{"formula": "AlIr2La2", "sg": "No. 15", "xc": "r2SCAN", "bulk modulus B [GPa]": 105}
{"formula": "YNdCs2Te4", "sg": "No. 10", "xc": "r2SCAN", "bulk modulus B [GPa]": 28}
{"formula": "Pd3Pt3BeTe2", "sg": "P-62m", "xc": "r2SCAN", "bulk modulus B [GPa]": 141}
{"formula": "Ni3SnAs", "sg": "Pnma", "xc": "r2SCAN", "bulk modulus B [GPa]": 145}
{"formula": "CoNi3O4", "sg": "No. 65", "xc": "r2SCAN+U", "bulk modulus B [GPa]": 208}
{"formula": "Pd10Mn9Ge8", "sg": "No. 160", "xc": "r2SCAN", "bulk modulus B [GPa]": 127}
{"formula": "Th2La2CN3", "sg": "No. 166", "xc": "r2SCAN", "bulk modulus B [GPa]": 148}
{"formula": "KCu7W8O32", "sg": "C2", "xc": "r2SCAN+U", "bulk modulus B [GPa]": 135}
{"formula": "Be3Cu28Ge5", "sg": "No. 8", "xc": "r2SCAN", "bulk modulus B [GPa]": 151}
{"formula": "Ir13Co5Mn2", "sg": "No. 123", "xc": "r2SCAN", "bulk modulus B [GPa]": 281}
{"formula": "Be3Zn2MgS6", "sg": "No. 33", "xc": "r2SCAN", "bulk modulus B [GPa]": 83}
{"formula": "V2Bi24O41", "sg": "No. 5", "xc": "r2SCAN", "bulk modulus B [GPa]": 55}
{"formula": "MgInO5P", "sg": "No. 2", "xc": "r2SCAN+rVV10", "bulk modulus B [GPa]": 114}
{"formula": "WNa5SbSe8", "sg": "No. 81", "xc": "r2SCAN+rVV10", "bulk modulus B [GPa]": 20}
{"formula": "TiHf6N8", "sg": "No. 225", "xc": "PBEsol", "bulk modulus B [GPa]": 262}
{"formula": "Sc8Rb3S12", "sg": "No. 164", "xc": "r2SCAN+rVV10", "bulk modulus B [GPa]": 58}
{"formula": "CrVO3", "sg": "R32", "xc": "r2SCAN+U", "bulk modulus B [GPa]": 229}
{"formula": "RhAl4F15", "sg": "No. 167", "xc": "r2SCAN", "bulk modulus B [GPa]": 51}
{"formula": "hafnium(IV) nitride", "sg": "No. 74", "xc": "r2SCAN", "bulk modulus B [GPa]": 226, "observed": "Hf3N4 (phase not stated): bulk modulus = 227 GPa"}
{"formula": "Fe3Si4O10(OH)2", "sg": "P1", "xc": "r2SCAN+U+rVV10", "bulk modulus B [GPa]": 71}
{"formula": "CoFe2", "sg": "No. 164", "xc": "r2SCAN", "bulk modulus B [GPa]": 198}
{"formula": "InY3As2Te2", "sg": "No. 166", "xc": "r2SCAN", "bulk modulus B [GPa]": 44}
{"formula": "Nb3Zr13N16", "sg": "No. 187", "xc": "r2SCAN", "bulk modulus B [GPa]": 261}
{"formula": "NbCs4SbS3", "sg": "No. 160", "xc": "r2SCAN+rVV10", "bulk modulus B [GPa]": 15}